DFT results

- InGaZnO₄ with an amorphous structure, O atom (bonded to 2 Ga and 1 Zn; to 2 Ga and 2 Zn without the defect; 2.24 Å from the defect) at an O vacancy (charge +2; the missing O was bonded to 2 Ga and 1 Zn; nearest metals Zn at 1.8 Å, Ga at 2.2 Å, Ga at 2.3 Å, Zn at 2.9 Å and Zn at 3.4 Å): DFT (r2SCAN) (remark: not checked against measurements; a learned potential made the glass; without the cell's charged background, about 0.2 eV higher per unit of positive charge; with the core hole its sign may differ) initial-state O 1s core-level shift (CLS) from the mean O binding energy in the defect-free film 0.51 eV, initial-state O 1s core-level binding energy shift relative to the same atom in the defect-free structure -0.10 eV
- BCl₃ adsorbed on silanol-terminated α-quartz SiO₂(0001), 9.7 geminal Si–OH nm⁻², molecular adsorption, coverage 0.70 nm⁻²: r2SCAN+rVV10 (remark: this method missed its lab check) adsorption energy (negative if bound) -0.70 eV